First-principles data

When Ni9Pt7 (R-3m) is calculated with r²SCAN, the net spin moment is 0.60 Bohr magnetons per atom. We ran r²SCAN+rVV10 on Hg3Sc2S6 (R-3) and found that its net spin moment is 0.00 Bohr magnetons per atom. We ran r²SCAN on Sc5Pt2Cu3Sn3Sb2 (C2) and found that its net spin moment is 0.00 Bohr magnetons per atom. We ran r²SCAN on Ti4CrC5 (I4/m) and found that its net spin moment is 0.00 Bohr magnetons per atom. We ran r²SCAN on Mo2NiRu (I4/mmm) and found that its net spin moment is 0.00 Bohr magnetons per atom. When Mn3(SeO3)4 (P-1) is calculated with r²SCAN+U+rVV10 (remark: the magnetic order is undecided), the net spin moment is 0.68 Bohr magnetons per atom. We ran r²SCAN+rVV10 on Nb4S9 (R3m) (remark: the magnetic order is undecided) and found that its net spin moment is 0.00 Bohr magnetons per atom. When Cs2B6H6 (Fm-3m) is calculated with r²SCAN, the net spin moment is 0.00 Bohr magnetons per atom. When RbLiO (Pnma) is calculated with HSE, the net spin moment is 0.00 Bohr magnetons per atom. When Ba2PtGe2Si (Pmm2) is calculated with r²SCAN+rVV10, the net spin moment is 0.00 Bohr magnetons per atom. We ran r²SCAN on Pr2ScGaO6 (P21/c) (remark: 4f moments left out) and found that its net spin moment is 0.00 Bohr magnetons per atom. We ran r²SCAN on Sn3Ge3N8 (R-3m) and found that its net spin moment is 0.00 Bohr magnetons per atom. We ran r²SCAN on NaB3C2N2 (P-6) and found that its net spin moment is 0.00 Bohr magnetons per atom. We ran r²SCAN on HfZr2TiFe6Al2 (P3m1) and found that its net spin moment is 0.00 Bohr magnetons per atom. When Na13Ta3W2Se20 (Cc) is calculated with r²SCAN+rVV10, the net spin moment is 0.00 Bohr magnetons per atom. When Ba26YO26N (P-3m1) is calculated with r²SCAN0, the net spin moment is 0.00 Bohr magnetons per atom. When Ba3GaO (Pm-3m) is calculated with r²SCAN, the net spin moment is 0.15 Bohr magnetons per atom. When NaTi5O8 (C2/m) is calculated with r²SCAN, the net spin moment is 0.09 Bohr magnetons per atom. We ran r²SCAN on Mg3NF3 (Pm-3m) and found that its net spin moment is 0.00 Bohr magnetons per atom. When CoNi2Bi2S2 (I212121) is calculated with r²SCAN+rVV10 (remark: the magnetic order is undecided), the net spin moment is 0.13 Bohr magnetons per atom. We ran r²SCAN on Cu2Mg10Zn13Te24 (Pm) and found that its net spin moment is 0.00 Bohr magnetons per atom. When Zr3PbC2Bi (P2/m) is calculated with r²SCAN, the net spin moment is 0.00 Bohr magnetons per atom. When TiFeIrGa (F-43m) is calculated with r²SCAN+rVV10, the net spin moment is 0.00 Bohr magnetons per atom. We ran r²SCAN on Ho2AlGe2 (Immm) (remark: 4f moments left out) and found that its net spin moment is 0.00 Bohr magnetons per atom. We ran r²SCAN on Pd5Pt3As2Te14 (P-3m1) and found that its net spin moment is 0.00 Bohr magnetons per atom. When SnWO4 (Pbcn) is calculated with r²SCAN+rVV10, the net spin moment is 0.00 Bohr magnetons per atom. When TiNb4S4 (Cm) is calculated with r²SCAN, the net spin moment is 0.00 Bohr magnetons per atom. When BaZn3(NH2)3ClF4 (P1) is calculated with r²SCAN, the net spin moment is 0.00 Bohr magnetons per atom. When Cs2Cd3Te4 (Ibam) is calculated with r²SCAN+rVV10, the net spin moment is 0.00 Bohr magnetons per atom. We ran r²SCAN on Ta13VB4C12 (P-3m1) and found that its net spin moment is 0.00 Bohr magnetons per atom. We ran r²SCAN on Nb2S3 (P6322) and found that its net spin moment is 0.00 Bohr magnetons per atom. When Cs4In5TaSe12 (I-42m) is calculated with HSE, the net spin moment is 0.00 Bohr magnetons per atom.